Simulation summary

Q: What does r²SCAN+rVV10 give for monoclinic PtBa2Sb2 in C2/m, No. 12?
A: The surface energy of the lowest termination of the easiest face is 0.52 J/m².

Q: What does DFT (PBEsol) give for pyrochlore Y2Ti2O7 in Fd-3m?
A: The magnetic moment is 0.00 μB per atom.

Q: What does r²SCAN+U+rVV10 give for orthorhombic NiSO4(011) in Cmcm, No. 63?
A: The semilocal electron affinity is 4.52 eV and the semilocal ionisation energy is 8.30 eV.

Task: estimate the hybrid DFT (HSE06) result for rhombohedral CrAl3Zn2O8 in R-3m, No. 166.
Answer: computed band gap 5.24 eV